Computed values

According to r²SCAN, aluminum tungsten oxide (AlWO$_4$) (space group C2/m) (temperature: 300) has a lattice contribution to the thermal conductivity at 300 K, maximized over direction (Boltzmann equation, r2SCAN functional) of 47.14 W/m·K, an average LTC at 300 K excluding isotope scattering, from r2SCAN Boltzmann transport calculations of 34.25 W/m·K, a fractional four-phonon contribution to the inverse lifetime of heat-carrying phonons at 300 K from Boltzmann transport theory at the r2SCAN level of 2.5 %, a r2SCAN BTE mean free path Λ$_{50}$ at 50% thermal conductivity accumulation at 300 K of 75.4 nm, a κ$_{ph}$,a (300 K, r2SCAN BTE) of 26.22 W/m·K and a b-axis κ$_l$ at T = 300 K obtained by solving the BTE with the r²SCAN functional of 47.14 W/m·K.

According to r²SCAN, LiGaAl2O5 (space group Ima2) has a bulk modulus of 125 GPa.